Simulation summary

Within DFT-PBEsol, Ag2 Co1 O2 S2 Sr2 (I4/mmm) is found to have a lowest optical phonon frequency at Γ (imaginary shown as negative) of 33.11 cm^-1.